Simulation summary

When tetragonal B$_2$BaCo$_2$ [I4/mmm] is calculated with MACE-MPA-0 (machine-learned potential), the elastic stiffness constant C$_{44}$ is 30.07 GPa, the Voigt-Reuss-Hill Poisson ratio ν$_{VRH}$ is 0.243, the longitudinal sound velocity v$_l$ (polycrystalline) is 4.869 km s⁻¹, the S-wave velocity of the polycrystalline material is 2.837 km s⁻¹ and the Debye temperature derived from elastic moduli is 375.2 K.

We ran HSE06 on the V$_\text{Na}$ (q = 0) defect in cubic BaBiHgNa [F-43m] (32-atom host supercell) and found that its theoretical maximum gap around the Fermi energy is 0.898 eV and its theoretical occupied-unoccupied gap is 0.000 eV.

We ran PBEsol on the (110) surface of La3Zn2Al [P4/mmm] (7.8 Å film) and found that its theoretical band gap E$_g$ is 0.0 eV.

When an orthorhombic Ba$_3$CaSr$_2$(100) slab [Cmmm] (film thickness 13.3 Å) is calculated with HSE06 (remark: doubtful), the density of states within about 0.2 eV of the Fermi energy is 1.014 states/eV per atom.

We ran MS-B86bl on the Pt$_\text{Cu}$ defect (site 2 of 3) in trigonal Ag$_2$Co$_3$Cu$_3$ [P3m1] (x_Pt = 16.7%) and found that its density of states within about 0.4 eV of the Fermi energy is 0.600 states/eV per atom, its spin polarisation near the Fermi level is -49.49 %, its total magnetic moment per cell is 11.17 μB and its max. atomic spin moment m$_s$ is 1.984 μB.

We ran LDA on the (110) surface of Mo4Cr5 [I4/mmm] (6.3 Å film) and found that its work function Φ is 4.7 eV.

We ran r2SCAN on a cubic Br$_6$Rb$_2$Re(110) slab [Fm-3m] (film thickness 11.1 Å) (remark: not the ground state) and found that its E$_{vac}$ − E$_{VBM}$ is 6.1 eV.

When Zn substituting for Ti in Ti3Pt [Pm-3n] (1 in 24) is calculated with r2SCAN+SOC (remark: doubtful: it includes the strain energy of another functional's geometry), the energy of substitution is 0.5 eV.

We ran MACE-MPA-0 (machine-learned potential) on TiRu5Si4 [P4/mmm] and found that its lowest optical-branch frequency at the BZ center (negative for an imaginary mode) is 66.84 cm⁻¹.

When Ti3Al [Pmmn] is calculated with LDA, the density of states within about 0.2 eV of the Fermi energy is 1.011 states/eV per atom.

When the C$_\text{N}$ defect (site 4 of 4) in orthorhombic N$_3$Nb$_2$Ta [Imm2] (1 out of 12) is calculated with MACE-MPA-0 (machine-learned potential), the energy of substitution is 2.1 eV.

We ran HSE06 on monoclinic NbW$_2$ [P2$_1$/m] and found that its average volume per atom is 16 Å^3/atom.

We ran r2SCAN+D3(BJ)-ATM on the Ru$_\text{Ga}$ defect in chalcopyrite AgGaSe$_2$ (1 out of 10) and found that its theoretical occupied-unoccupied gap is 0.000 eV.

When the (110) surface of SrLa2 [I4/mmm] (5.3 Å film) is calculated with r2SCAN, the nearest-neighbor distance averaged over all atoms is 3.634 Å, the separation of the film's two opposite outermost atomic planes is 3.390 Å and the minimum atomic pair distance r$_{min}$ is 3.427 Å.

We ran GW (G₀W₀@PBEsol) on a tetragonal B$_2$CS(110) slab [I-42d] (film thickness 5.8 Å) and found that its theoretical lowest direct bandgap is 2.572 eV.

We ran GW (G₀W₀@PBEsol) on the Ge$_\text{Sn}$ defect in tetragonal Mg$_2$P$_4$SiSn [I-4] (1 out of 8) and found that its theoretical maximum gap around the Fermi energy is 2.112 eV and its theoretical occupied-unoccupied gap is 2.112 eV.

When the Ba$_\text{Sr}$ defect (11-fold site) in tetragonal SbSn$_4$Sr$_3$ [I4/mcm] (1 out of 12) is calculated with PBEsol, the density of states within about 0.4 eV of the Fermi energy is 0.485 states/eV per atom.

We ran r2SCAN on the N$_\text{Ge}$ defect in rhombohedral GeSi$_{11}$ [R3] (1 out of 4) (remark: doubtful) and found that its total magnetic moment per cell is 0.250 μB and its max. atomic spin moment m$_s$ is 0.013 μB.

We ran HSE12s on monoclinic NiRhScSi$_3$ [C2/m] and found that its density of states within about 0.4 eV of the Fermi energy is 0.290 states/eV per atom.

When the Sn$_\text{Bi}$ (q = 0) defect in tetragonal BiLa$_3$Sn$_4$ [I4/mcm] (vs. pure elements, 32 atoms/cell) is calculated with LDA (remark: doubtful: it includes the strain energy of another functional's geometry), the energy of formation is 0.4 eV.

When hexagonal GeSi$_2$Ta$_3$Ti$_3$ [P-62m] is calculated with PBEsol, the bulk elastic modulus is 188 GPa.

We ran r2SCAN on the Y$_\text{Pt}$ (q = 0) defect (4-fold site) in tetragonal FeGe$_4$Pt$_3$Y$_2$ [P-4m2] (30-atom host supercell) (remark: doubtful) and found that its total magnetic moment per cell is 7.585 μB.

When monoclinic BiIn [P2/m] is calculated with r2SCAN-L, the density of states within about 0.4 eV of the Fermi energy is 0.520 states/eV per atom.

When triclinic As$_4$B$_2$GaIn [P1] is calculated with SevenNet-0 (machine-learned potential), the average volume per atom is 19 Å^3/atom.